[B3LYP-D4/C-PCM with no outer waters] [Hf(C3H2O4)(OH)2(H2O)3](aq), distorted pentagonal bipyramidal, singlet, ligand bound by 2 carboxyl O; ligand, in any protonation state: malonate: shortest hafnium–carboxyl oxygen bond length = 2.145 Å, longest bonded Hf–O(carboxy) distance = 2.152 Å, shortest Hf–OH bond length = 1.999 Å, longest Hf–OH bond length = 2.046 Å, d_min(Hf–OH2) = 2.295 Å, longest Hf–O(H2O) bond = 2.343 Å
[B3LYP-D4/C-PCM with no outer waters] aqueous species Hf(C3H2O4)(H2O)6²⁺, square antiprismatic, singlet, ligand bound by 2 carboxyl O; ligand, in any protonation state: malonate: shortest hafnium–carboxyl oxygen bond length = 2.076 Å, longest bonded Hf–O(carboxy) distance = 2.092 Å, d_min(Hf–OH2) = 2.239 Å, longest Hf–O(H2O) bond = 2.303 Å